Calculated properties

Within r2SCAN+U, MnSi2O5 (C2/c) is found to have a calculated band gap of 4.33 eV.
BiLi3 (R3m) was studied in HSE06, where its calculated band gap equals 0.98 eV. In the lab, BiLi3 (Fm-3m) shows a band gap of 0.7 eV (thermal gap).
Within r²SCAN, EuO6PbZr2 (Imm2) is found to have a calculated band gap of 0.31 eV.
Ba4K2S5 (P2/m) was studied in r2SCAN+rVV10, where its calculated band gap equals 1.91 eV.